DFT results

amorphous Ga2O3, O atom (bonded to 3 Ga; 2.52 Å from the defect) at interstitial H (charge -1; as H on metal; nearest metals Ga at 1.6 Å, Ga at 2.3 Å, Ga at 3.0 Å, Ga at 3.1 Å and Ga at 3.2 Å) | r2SCAN (remark: such values missed their lab check; a learned potential made the glass; usually not the lowest form at this charge) | ¹⁷O NMR quadrupolar coupling parameter C_Q: 6.21 MHz | quadrupolar asymmetry parameter η_Q: 0.28